Task: estimate the r2SCAN+rVV10 result for the (10-10) surface of La3P2Te (P-3m1) (ending in half a plane of LaTe over LaP).
Answer: surface formation energy 1.34 J m⁻²

Task: estimate the DFT-r2SCAN result for the (101) surface of LaMn4Al8 (I4/mmm) (ending in LaMn2Al2 over Al and, on the other side, ending in Al over Al and Mn2Al2).
Answer: surface energy averaged over both terminations 1.51 J m⁻² and tensile surface stress averaged over both faces and all in-plane directions 0.4 N/m